Computed values

Calculations on KLaTi2O6 (space group Amm2) (started as Amm2) with GGA-PBEsol (remark: without LO-TO splitting) yield a highest zone-center phonon of 737 cm⁻¹.
With HSE, we obtain for monoclinic Al3Ga2P5 (space group Cm) (uniaxially strained by -1.5% along [100]) a calculated smallest direct gap of 2.875 eV and a median energy of the optical transitions of 5.561 eV.
Calculations on orthorhombic SnPb3Se3Te (space group Amm2) ((001) biaxial strain, ε = -2%) with GGA-PBEsol yield an energy relative to the unstrained cell of 7.691 meV/atom and a mean in-plane stress, positive in tension of -2.168 GPa.
With rev-vdW-DF2, we obtain for Hf3PtS2Se6 (space group P2/m) (+1% uniaxial strain along [010]) a calculated smallest direct gap of 0.230 eV.
With MACE-MPA-0 (machine-learned potential), we obtain for VGaO2 (space group R-3m) (remark: doubtful: it relaxed to a cell whose proportions differ from the given one's by over 8%) a shear modulus (Hill average) of 54.90 GPa, a Young's modulus (Hill average) of 136.1 GPa, an elastic constant C11 of 157.7 GPa, an elastic constant C12 of 71.02 GPa, an elastic constant C13 of 15.02 GPa and an elastic constant C33 of 270.1 GPa.
Calculations on orthorhombic ZnAg2GeSe3Te (space group Amm2) with PET-OMAD-S (machine-learned potential) yield a transverse speed of sound in a polycrystal of 1.499 km/s and an elastic Debye temperature of 171.0 K.
Calculations on orthorhombic Cu2Te (space group Cmcm) with r2SCAN+D3(BJ) yield a density of 7.367 g/cm³, a mean distance to the nearest neighbour of 2.502 Å, a lattice constant a of 4.079 Å, a lattice constant b of 14.21 Å, a lattice constant c of 3.962 Å and a shortest distance from Cu to another atom of 2.436 Å. In the lab, Cu2Te (hexagonal, P6/mmm) shows a density of 7.27 g/cm³.
Calculations on Cs2NiBrCl5 (space group I4mm) (+2.4% biaxial strain in the (001) plane) with MS0 (remark: doubtful) yield a hole mass (harmonic mean over directions) of 2.182 m_e.